{"compound": "HgGaAlTeS2Se", "space_group": "P1", "method": "r²SCAN+D3(BJ)", "directional harmonic mean hole mass ⟨1/mh*⟩⁻¹ [m_0]": 0.402}
{"compound": "Ag2AsLiSe2Te2", "space_group": "C2, monoclinic", "method": "DFT-HSE06", "cell volume per atom [Å³ per atom]": 28.2}
{"compound": "ordered Al0.25In0.75P0.5As0.25Sb0.25", "space_group": "P1, triclinic", "method": "PBEsol+D3", "calculated band gap [eV]": 0.43}
{"compound": "CoNi2Si6", "space_group": "P-3m1", "method": "TM", "cell volume per atom [Å³ per atom]": 12.6}